First-principles data

Crystal	Space group	System	Theory	Remark	Result
CoO (100) surface, no adsorbates	-	reaction Co(hfac)* + Hhfac(g) → Co(hfac)2* + H* (on O) at a top Co atom (originally bonded to 5 O), surface area of 1.42 nm² per cell	RPBE//r2SCAN+rVV10	not checked against measurements; crowded by its periodic images	reaction energy of the ligand's uptake -0.49 eV
amorphous mixed oxide of indium, gallium and zinc in the atomic proportions 3:1:1	-	In atom (bonded to 6 O; 3.67 Å from the defect) at an O vacancy holding two H (charge 0; as two H on metals; the missing O was bonded to 4 In; nearest metals In at 2.1 Å, In at 2.2 Å, In at 2.4 Å, In at 2.6 Å and In at 3.8 Å)	r²SCAN	such values missed their lab check, which had only other elements; a learned potential made the glass; the structure isn't a minimum in HSE06	quadrupole coupling C_Q of ¹¹⁵In -206 MHz; field-gradient asymmetry η 0.78
clean Si$_{0.75}$Ge$_{0.25}$(001)-(2×1) strained to Si (−1.0%)	-	reaction Sn (adatom) + Si (top layer) → Sn (top layer) + Si (adatom) (an adatom's exchange into the top layer), A = 2.36 nm² per surface cell	HSE06-D3(BJ)//r2SCAN+rVV10	not checked against measurements; a spin crossing wasn't calculated; its electronic state is in doubt; one random arrangement of the alloy	activation barrier 1.54 eV; reverse barrier 1.28 eV
amorphous In-Ga-Zn oxide (In:Ga:Zn = 4:1:1)	-	O atom (bonded to 3 In; 2.70 Å from the defect) at an O vacancy holding two H (charge 0; as two H on metals; the missing O was bonded to 3 In; nearest metals In at 2.1 Å, In at 2.2 Å, In at 2.2 Å, In at 3.0 Å and In at 3.4 Å)	HSE06 on r2SCAN geometries	such values missed their lab check; a learned potential made the glass	quadrupole coupling C_Q of ¹⁷O 4.49 MHz
one Nb atom on substrate-free monolayer 1H-WS$_{2}$ with an isolated O_S point defect in the top S sublayer	-	-	RPBE on r2SCAN+rVV10 geometries	not checked against measurements; a trap on the path costs more to leave; from below, a trap on the path costs more to leave; assumes that the spin changes freely	barrier to pass through the sheet from where it lands (from above) 3.14 eV; barrier to pass through the sheet from where it lands (from below) 2.88 eV
GaSb (F-43m) with Si on 6.25% of the Ga sites (1.1×10²¹ cm⁻³)	-	periodic array of neutral dopants, at the undoped r2SCAN+rVV10 lattice, no spin-orbit coupling	HSE06 on r2SCAN geometries	not checked against measurements	shift of the valence band edge on doping (aligned at the host's cores) -0.082 eV; spectral weight kept by the valence band edge 98 %; share of the valence band edge on Si 0.7 %; shift of the conduction band edge on doping (aligned at the host's cores) -0.210 eV; spectral weight kept by the conduction band edge 90 %; share of the conduction band edge on Si 5.5 %
TaB2	P6/mmm	Si migration by the vacancy mechanism, on Ta's site, paired with a vacancy of Ta	PBEsol on r2SCAN geometries	the same calculation in r2SCAN missed its lab check; an upper bound	activation energy of diffusion at a fixed vacancy concentration 4.17 eV
Ni-Al compound Ni$_{2}$Al$_{3}$	P-3m1	interstitial phosphorus atom, P on the Al site with the host atom pushed off it, p(P2) = 1 bar, assuming no compound formation	r2SCAN+rVV10 on rescaled r2SCAN geometries	not checked against measurements; beyond the dilute limit, so only a formal value	log10 of the solubility in P atoms per host atom (100 °C) -0.7